rhombohedral LiTaN2 (R-3m, #166) by DD-r²SCANH with spin-orbit coupling → DD-r²SCANH E_g(min. direct) − E_g(fundamental) 0.73 eV
monoclinic AcWO4Cl (P2_1/c, #14) by DD-r²SCANH with spin-orbit coupling → DD-r²SCANH E_g(min. direct) − E_g(fundamental) 0.02 eV
monoclinic titanium pyroarsenate (C2/c, #15) by DD-r²SCANH with spin-orbit coupling → DD-r²SCANH E_g(min. direct) − E_g(fundamental) 0.22 eV
monoclinic Ca4SnS5 (C2/m, #12) by DD-r²SCANH with spin-orbit coupling → DD-r²SCANH E_g(min. direct) − E_g(fundamental) 0.21 eV
monoclinic CdP2H (C2/c, #15) by DD-r²SCANH with spin-orbit coupling → DD-r²SCANH E_g(min. direct) − E_g(fundamental) 0.11 eV
monoclinic GeSiSe3 (P2_1/c, #14) by DD-r²SCANH with spin-orbit coupling → DD-r²SCANH E_g(min. direct) − E_g(fundamental) 0.06 eV
monoclinic GaGeO2(AsO4) (C2, #5) by DD-r²SCANH with spin-orbit coupling → DD-r²SCANH E_g(min. direct) − E_g(fundamental) 0.04 eV
CaBe2Al2N4 (P4/m) by DD-r²SCANH → DD-r²SCANH E_g(min. direct) − E_g(fundamental) 0.26 eV
orthorhombic InGeSiAs (I2_12_12_1, #24) by DD-r²SCANH with spin-orbit coupling → DD-r²SCANH E_g(min. direct) − E_g(fundamental) 0.00 eV
tetragonal zirconia (P4_2/nmc, #137) by DD-r²SCANH with spin-orbit coupling → DD-r²SCANH E_g(min. direct) − E_g(fundamental) 0.08 eV
hafnon (hafnium silicate) by DD-r²SCANH with spin-orbit coupling → DD-r²SCANH E_g(min. direct) − E_g(fundamental) 0.40 eV
monoclinic ordered NaIn0.4Ga0.6O2 (C2/m, #12) by DD-r²SCANH with spin-orbit coupling → DD-r²SCANH E_g(min. direct) − E_g(fundamental) 0.10 eV
orthorhombic zinc uranate (Imma, #74) by DD-r²SCANH with spin-orbit coupling → DD-r²SCANH E_g(min. direct) − E_g(fundamental) 0.03 eV
triclinic Sc2HfO5 (P-1, #2) by DD-r²SCANH with spin-orbit coupling → DD-r²SCANH E_g(min. direct) − E_g(fundamental) 0.03 eV
Li3CuMgBeAl4Se2S8 (P1) by DD-r²SCANH with spin-orbit coupling → DD-r²SCANH E_g(min. direct) − E_g(fundamental) 0.00 eV
NaSn2F9 (P-3c1) by DD-r²SCANH with spin-orbit coupling → DD-r²SCANH E_g(min. direct) − E_g(fundamental) 0.00 eV
alpha′-gallium(III) sulfide (Cc, #9) by DD-r²SCANH with spin-orbit coupling → DD-r²SCANH E_g(min. direct) − E_g(fundamental) 0.00 eV
monoclinic LiCa3AlAs2Se2 (P2/m, #10) by DD-r²SCANH with spin-orbit coupling → DD-r²SCANH E_g(min. direct) − E_g(fundamental) 0.00 eV
wurtzite aluminum phosphide (P6_3mc, #186) by DD-r²SCANH → DD-r²SCANH E_g(min. direct) − E_g(fundamental) 0.63 eV
orthorhombic SrCaSn (Pnma, #62) by DD-r²SCANH with spin-orbit coupling → DD-r²SCANH E_g(min. direct) − E_g(fundamental) 0.00 eV
La3Bi2Ga3O12 (I41/acd) by DD-r²SCANH with spin-orbit coupling → DD-r²SCANH E_g(min. direct) − E_g(fundamental) 0.00 eV
rhombohedral zinc metaborate (R-3, #148) by DD-r²SCANH with spin-orbit coupling → DD-r²SCANH E_g(min. direct) − E_g(fundamental) 0.17 eV
trigonal ZnGeWO6 (P312, #149) by DD-r²SCANH with spin-orbit coupling → DD-r²SCANH E_g(min. direct) − E_g(fundamental) 0.11 eV
orthorhombic PrRhS3 (Pnma, #62) by DD-r²SCANH (remark: 4f levels left out) → DD-r²SCANH E_g(min. direct) − E_g(fundamental) 0.00 eV